| Compound | Symmetry | Theory | Phonon-induced electrical resistivity parallel to the basal plane at room temperature [μΩ-cm] | c-axis resistivity due to electron-phonon scattering at room temperature [μΩ-cm] | Electron-phonon coupling parameter | Mean free path of electrons at room temperature [nm] | experimental value |
|---|---|---|---|---|---|---|---|
| Ge2Mg | R-3m | PBEsol | 49.68 | 24.12 | 0.721 | 5.193 | - |
| AlIr | P3m1 | PBEsol | 17.82 | 42.78 | 0.520 | 4.794 | - |
| Al9LaSc2 | R-3m | r2SCAN | 27.98 | 38.47 | 0.378 | 6.267 | - |
| C40 tantalum disilicide | P6422 | PBEsol | 40.33 | 22.53 | 0.382 | 7.609 | resistivity 40.1 μΩ cm (CrSi2 type, single crystal, in the basal plane, 298 K), resistivity 20.2 μΩ cm (CrSi2 type, single crystal, along c, 298 K) |